Calculated properties

Zn incorporated on the Al sublattice (Zn_Al) (next to 9 Al and 3 Co) in rhombohedral MoCoAl10 (R-3) (Zn doping level: 10%) was studied in LDA (VWN), where its density of states within about 0.4 eV of the Fermi level equals 0.363 states/eV per atom.

Within vdW-DF-C09, Cd incorporated on the In sublattice (Cd_In) (site 1 of 2) in rhombohedral In2Al2AsSb3 (R3m) (1 in every 8 substituted) is found to have a density of states within about 0.4 eV of the Fermi level of 0.105 states/eV per atom.

Within GGA-PBEsol, Pt (Fm-3m) (remark: doubtful) is found to have a density of states within about 0.4 eV of the Fermi level of 1.552 states/eV per atom.

A neutral S vacancy (V_S) (next to 4 W and 2 Zr) in orthorhombic ZrWS2 (Pmm2) (32 atoms/cell) was studied in GFN1-xTB (tight binding) (remark: doubtful: it relaxed to a cell whose proportions differ from the given one's by over 8%), where its density of states within about 0.4 eV of the Fermi level equals 0.992 states/eV per atom.

Within PW91, a neutral C vacancy (V_C) in Hf2CSn MAX phase (32 atoms/cell) is found to have a density of states within about 0.4 eV of the Fermi level of 0.432 states/eV per atom.

Neutral C on the Si site (C_Si) in tetragonal Si2GeC (P-4m2) (32 atoms/cell) was studied in DFT-LDA, where its density of states within about 0.4 eV of the Fermi level equals 0.172 states/eV per atom.

Nb incorporated on the Ta sublattice (Nb_Ta) in CsCl-type TaMo (1 in every 16 substituted) was studied in GGA-PBEsol, where its density of states within about 0.4 eV of the Fermi level equals 0.677 states/eV per atom.

Within DFT-LDA, a 2D sheet of CuGaO2 is found to have a density of states within about 0.4 eV of the Fermi level of 0.286 states/eV per atom.

Fe3Ag (Pm-3m) was studied in GGA-PBEsol, where its density of states within about 0.4 eV of the Fermi level equals 0.993 states/eV per atom, its spin polarisation near the Fermi level equals -50.46 % and its largest spin moment on one atom equals 2.577 μB.

A neutral Zr vacancy (V_Zr) in trigonal Hf2ZrC3 (P-3m1) (24 atoms/cell) was studied in optB88-vdW, where its density of states within about 0.4 eV of the Fermi level equals 0.299 states/eV per atom.

CrZn3As2Cl2 (Cmm2) was studied in DFT-LDA, where its density of states within about 0.4 eV of the Fermi level equals 0.228 states/eV per atom, its spin polarisation near the Fermi level equals 84.65 % and its largest spin moment on one atom equals 3.940 μB.

Within PBE+U, rhombohedral FeCo4ZnO8 (R3m) is found to have a density of states within about 0.4 eV of the Fermi level of 0.382 states/eV per atom, a spin polarisation near the Fermi level of 25.19 % and a largest spin moment on one atom of 4.081 μB.

Within GGA-PBE, tetragonal In3AsP2 (P4mm) is found to have a density of states within about 0.4 eV of the Fermi level of 0.385 states/eV per atom.

Within GGA-PBE, an orthorhombic NiGe(010) slab (slab thickness = 3.5 Å) is found to have a density of states within about 0.4 eV of the Fermi level of 0.666 states/eV per atom.

Within GGA-PBE, a neutral Hg vacancy (V_Hg) in tetragonal MgHg2 (I4/mmm) (27 atoms/cell) is found to have a density of states within about 0.4 eV of the Fermi level of 0.354 states/eV per atom.

Within GGA-PBEsol, hexagonal ordered Hf0.5Zr0.5N (P-6m2) (at a (0001) biaxial strain of -1.2%) is found to have a density of states within about 0.4 eV of the Fermi level of 0.255 states/eV per atom.

P incorporated on the C sublattice (P_C) (site 2 of 2) in monoclinic TaNbC (Cm) (P doping level: 11.1%) was studied in GGA-PBE, where its density of states within about 0.4 eV of the Fermi level equals 0.413 states/eV per atom.

Within GGA-PBEsol, LaSc (P4/mmm) is found to have a density of states within about 0.4 eV of the Fermi level of 1.331 states/eV per atom.

Within GGA-PBE, Fe incorporated on the Pt sublattice (Fe_Pt) (next to 4 Co, 4 Ni and 4 Pt) in tetragonal MnCoPt3Ni3 (P4mm) (Fe doping level: 16.7%) is found to have a density of states within about 0.4 eV of the Fermi level of 1.037 states/eV per atom, a spin polarisation near the Fermi level of -40.89 %, a net spin moment of the cell of 18.82 μB and a largest spin moment on one atom of 3.518 μB.

Within GGA-PBE, trigonal Ti3Al3Si2C4 (P3m1) is found to have a density of states within about 0.4 eV of the Fermi level of 0.225 states/eV per atom.

A neutral C vacancy (V_C) in trigonal Si3CGe2 (P3m1) (24 atoms/cell) was studied in GGA-PBEsol, where its density of states within about 0.4 eV of the Fermi level equals 0.206 states/eV per atom.

Within GGA-PBEsol, cubic Nb7W (Im-3m) is found to have a density of states within about 0.4 eV of the Fermi level of 1.183 states/eV per atom.

Y incorporated on the Hf sublattice (Y_Hf) (site 1 of 2) in orthorhombic Hf2NbTi5Si8 (Pmm2) (1 in every 4 substituted) was studied in GGA-PBEsol, where its density of states within about 0.4 eV of the Fermi level equals 0.579 states/eV per atom.

Neutral Li on the Ag site (Li_Ag) in cubic Li3Ag (Fm-3m) (32 atoms/cell) was studied in LAK, where its density of states within about 0.4 eV of the Fermi level equals 0.350 states/eV per atom.